## LiHCl2 (R-3m)
DFT-LDA results
1/α at 30.4 nm (TDDFT): 339.0 nm
1/α at 58.4 nm (TDDFT): 12.0 nm
TD-DFT reflectivity R at λ = 30.4 nm: 0.24 %
TD-DFT reflectivity R at λ = 58.4 nm: 8.7 %
1/e absorption depth at 30.4 nm normalised to that at 58.4 nm: 28.1

## La₄Ga₃ (I-43d)
a learned potential, quasi-harmonic to first order, on a structure that the potential relaxed and DFT didn't results
MLIP-predicted CLTE at T = 300 K, averaged over the three axes: 12.2 ×10⁻⁶ K⁻¹
MLIP-predicted mean CLTE, 300 K to 1000 K: 12.4 ×10⁻⁶ K⁻¹
MLIP-predicted mode-averaged Gruneisen parameter at T = 300 K: 1.28
constant-volume temperature derivative of pressure at 300 K from a machine-learned force field: 1.80 MPa/K
αa(300 K) from a machine-learned interatomic potential: 12.2 ×10⁻⁶ K⁻¹
MLIP-predicted axial thermal expansion coefficient αb at 300 K: 12.2 ×10⁻⁶ K⁻¹

## MgHg₂Cd₃Zn₂ (Amm2), wavelength: 450, thickness: 10
r2SCAN meta-GGA results
lowest principal plasma energy: 7.15 eV
intermediate principal plasma energy normalized to the largest: 0.93
reflectance (450 nm): 86 %
localized surface plasmon resonance quality factor −ε1/ε2 at 450 nm: 2.59
lightness index L*: 93
a*: 1

## LaPtSi (I4₁md)
r2SCAN meta-GGA results
average volume per atom: 22.2 Å³ per atom